DFT results

crystal, case, theory, shortest O-Rh distance from the solute [Å], Bader charge of the O solute [e], Voronoi volume of the O solute [Å³]
O segregated at the Σ9 (221)[1-10] symmetric tilt grain boundary in fcc Rh, "most stable site, one solute atom per 0.87 nm²", r2SCAN, 2.04, -0.88, 11.0